When bond cleavage in (CH₃)₃CNH₂* yielding CH₃C(CH₂)(CH₃)NH₂* and H* on the (111) facet of Rh after preadsorption of 1.9 C5H4Et per nm² (slab cell with a surface area of 1.57 nm²) is calculated with harmonic transition-state theory on r2SCAN+rVV10//rev-vdW-DF2 (remark: the same calculation in rev-vdW-DF2 missed its lab check on clean surfaces' barriers; any barrier to entering the layer is left out; the slab's lower magnetic state isn't used; may be too fast, as any rise to the separated fragments isn't counted), the log10 of the reaction probability per collision from the gas (300 °C, if the layer doesn't block it) is -0.2.